DFT results

| formula | space group | case | functional | remark | result |
|---|---|---|---|---|---|
| MgRu2O6 (magnesium ruthenium oxide) | P4_2/mnm | S_i center | r2SCAN | - | effective volume of one added sulfur atom 15.5 Å³; total magnetic moment of the cell with one extra S atom relative to the pristine cell 0.00 Bohr magnetons |
| SrNb4O6 (strontium niobium oxide) | P4/mmm | S_i center | r2SCAN | with one O atom pushed out of its site | effective volume of one added sulfur atom 18.7 Å³ |
| BNZr2 | Cmcm | S_i center | r2SCAN | - | effective volume of one added sulfur atom 16.7 Å³; total magnetic moment of the cell with one extra S atom relative to the pristine cell 0.00 Bohr magnetons |